First-principles data

1. amorphous Ga-Zn mixed oxide with a molar Ga-to-Zn ratio of 1:5, Zn atom (bonded to 4 O at 1.91 to 2.16 Å), sample 3, generated by quenching, no defect introduced: r²SCAN (remark: such values missed their lab check; a learned potential made the glass) ⁶⁷Zn NQCC (C_Q) 20.9 MHz, EFG tensor asymmetry 0.79
2. non-crystalline In–Ga–Zn oxide with [In]:[Ga]:[Zn] = 2:1:3, Zn atom (bonded to 4 O; 2.46 Å from the defect) at interstitial H (charge -1; as a hydroxyl; nearest metals Zn at 2.5 Å, Zn at 2.5 Å, In at 2.7 Å, Ga at 2.7 Å and Zn at 3.2 Å): HSE06 on r²SCAN geometries (remark: such values missed their lab check; a learned potential made the glass; it may ionize in a larger cell; metals trap two of the electrons, and in HSE06 such forms are almost never as stable as charge +1) ⁶⁷Zn NQCC (C_Q) 19.3 MHz
3. amorphous In-Zn mixed oxide with a molar In-to-Zn ratio of 1:2, Zn atom (bonded to 4 O; 2.36 Å from the defect) at two interstitial H from a split H2 (charge 0; as one H on metal and a hydroxyl; the metals nearest to either H are Zn at 1.6 Å, Zn at 2.4 Å, Zn at 2.4 Å, Zn at 2.5 Å and In at 2.6 Å): HSE06 on r²SCAN geometries (remark: such values missed their lab check; a learned potential made the glass) ⁶⁷Zn NQCC (C_Q) 18.3 MHz
4. amorphous In-Zn mixed oxide with a molar In-to-Zn ratio of 1:3, Zn atom (bonded to 4 O; to 5 O without the defect; 2.05 Å from the defect) at an O vacancy (charge +2; the missing O was bonded to 4 Zn; nearest metals Zn at 1.9 Å, Zn at 2.1 Å, Zn at 2.4 Å, Zn at 2.9 Å and Zn at 2.9 Å): HSE06 on r²SCAN geometries (remark: such values missed their lab check; a learned potential made the glass) ⁶⁷Zn NQCC (C_Q) -20.9 MHz
5. amorphous Ga-Zn mixed oxide with a molar Ga-to-Zn ratio of 1:2, Zn atom (bonded to 3 O; 2.41 Å from the defect) at an O vacancy (charge +2; the missing O was bonded to 4 Zn; nearest metals Zn at 1.9 Å, Zn at 2.1 Å, Zn at 2.4 Å, Zn at 3.0 Å and Zn at 3.3 Å): r²SCAN (remark: such values missed their lab check; a learned potential made the glass; the sign means little, as η is near 1) ⁶⁷Zn NQCC (C_Q) 45.6 MHz, EFG tensor asymmetry 0.93
6. amorphous In-Zn mixed oxide with a molar In-to-Zn ratio of 1:5, Zn atom (bonded to 4 O; 2.44 Å from the defect) at an O vacancy holding two H (charge +2; as one H on metal and a hydroxyl; the missing O was bonded to 4 Zn; nearest metals Zn at 1.9 Å, Zn at 2.0 Å, Zn at 2.2 Å, Zn at 2.4 Å and Zn at 2.7 Å): HSE06 on r²SCAN geometries (remark: such values missed their lab check; a learned potential made the glass) ⁶⁷Zn NQCC (C_Q) -30.7 MHz
7. amorphous Ga-Zn mixed oxide with a molar Ga-to-Zn ratio of 1:1, Zn atom (bonded to 4 O; 2.35 Å from the defect) at interstitial H (charge -1; as H on metal; nearest metals Zn at 1.7 Å, Zn at 1.8 Å, Zn at 2.3 Å, Zn at 2.4 Å and Zn at 2.7 Å): LAK on r²SCAN geometries (remark: such values missed their lab check; a learned potential made the glass; usually not the lowest form at this charge; includes a lasting rearrangement of the glass) ⁶⁷Zn NQCC (C_Q) 26.1 MHz